Simulation summary

Rh$_{21}$Ni$_{2}$Pt in Immm, no. 71 by r²SCAN => formation enthalpy 0.0 eV per atom
Sc$_{4}$InAl$_{2}$N$_{7}$ in Cm, no. 8, neutral vacancy on the scandium sublattice (site 2 of 4), 42-atom cell, from the pure elements by optB88-vdW (remark: doubtful: it includes the strain energy of another functional's geometry) => defect formation enthalpy ΔH$_{f}$ 8.7 eV
ordered Cd$_{0.25}$Zn$_{0.75}$O in I$\bar{4}$2m, no. 121 by r²SCAN => electron effective mass 0.13 m₀
AlV$_{3}$O$_{6}$ in Cm, no. 8 by r²SCAN => calculated energy band gap 0.0 eV
IrGe$_{4}$ (001) in Ccce, no. 68, 11.4 Å film by HSE06 (remark: doubtful: it includes the strain energy of another functional's geometry) => γ$_{surf}$ 1.2 J/m²
In$_{2}$Se$_{5}$ in C2/m, no. 12 by rev-vdW-DF2 => directionally averaged hole effective mass (harmonic mean) 0.884 m₀
ordered Mg$_{0.5}$Zn$_{0.5}$Sn$_{2}$O$_{3}$ in Cm, no. 8 by r2SCAN+D3(BJ) => directionally averaged hole effective mass (harmonic mean) 0.569 m₀
MgZn4S4Se in Imm2, (100) surface, 7.7 Å film by HSE06 => calculated smallest direct gap 3.365 eV
BaIn$_{3}$Bi, (100) film, about 7 Å thick by HSE06 => vacuum work function 3.6 eV
CsBr$_{3}$ (caesium tribromide) in Pnma, no. 62, (010) surface, 9.8 Å film by r²SCAN => ionization potential 6.2 eV
Fe$_{2}$Co$_{3}$Pt$_{4}$ (001) in C2/m, no. 12, 22.5 Å film by PBEsol => average nearest-neighbor distance ⟨d$_{NN}$⟩ 2.533 Å, slab thickness d between the centres of the outermost atoms 21.21 Å, smallest interatomic separation 2.451 Å
V2GaC in P63/mmc, Ta substituting for V, 6.25% Ta by r²SCAN => DOS near E$_{F}$ (about ±0.4 eV) 0.553 states/eV per atom